Q: What does DD-r2SCAN give for a defect pair of a hydrogen interstitial and iron replacing gallium (H<sub>i</sub>–Fe<sub>Ga</sub>) in monoclinic Ga<sub>2</sub>O<sub>3</sub> (Ga site in a shell of 6 O, mean radius 2.00 Å, charge states +2 and +1 with net moments of 4 μB and 5 μB respectively) (remark: the pair isn't bound at some charges; the host also self-traps holes; such values missed their lab check)?
A: The E<sub>opt</sub> (vertical), hole photoionization to the valence band from charge +2 is 1.74 eV.

Q: What does rev-vdW-DF2 give for NO on the (001) face of Al/Cu-terminated η2-CuAl in the b < c < a setting (remark: this method missed its lab check)?
A: The adsorption energy E<sub>ads</sub> (negative = bound) is -2.65 eV and the E<sub>f</sub> [NH<sub>3</sub>(g)/H<sub>2</sub>O(g)/H<sub>2</sub>(g) reference] is 1.56 eV.